Computed values

Crystal	System	Method	Remark	q(EF = E_VBM), GaAs [e]	Lowest-energy charge state with the Fermi level at the GaAs CBM [e]
missing As atom near the Al2O3/GaAs(001) interface, As-terminated on the GaAs side	6.5 Å into the GaAs from interface 1, the upper As-terminated (001) face of GaAs against Al2O3, at a site bonded to 4 Ga	HISS	one site in one model; shallow levels aren't counted; the defect moves or rebonds away from this site	3	-3